Simulation summary

## AlPt3 in I4/mcm, silicon substituting for aluminum, 1 in 8
rMS-RPBEl results
electronic density of states near the Fermi level (within about 0.4 eV): 0.480 states/eV per atom

## Y2AgAl8 in P4/mmm
PBEsol results
electronic density of states near the Fermi level (within about 0.4 eV): 0.352 states/eV per atom

## ZrLaGe in I4/mmm, neutral lanthanum-site vacancy, 30-atom cell
r2SCAN results
electronic density of states near the Fermi level (within about 0.4 eV): 1.067 states/eV per atom

## SnNiBaGe2 in I4mm
BEEF-vdW results
electronic density of states near the Fermi level (within about 0.4 eV): 0.424 states/eV per atom

## PtAu in P63/mmc
r2SCAN+SOC results
electronic density of states near the Fermi level (within about 0.4 eV): 0.611 states/eV per atom

## YLa2Mg in P4mm
LDA results
electronic density of states near the Fermi level (within about 0.4 eV): 1.340 states/eV per atom

## LaPd8Cu4 in C2/m, Cd substituting for Pd (12-fold site), 1 in 16
HISS results
electronic density of states near the Fermi level (within about 0.4 eV): 0.214 states/eV per atom

## ordered W0.5Mo0.5 in P4/nmm, neutral interstitial hydrogen, 32-atom cell
PBEsol results
electronic density of states near the Fermi level (within about 0.4 eV): 0.597 states/eV per atom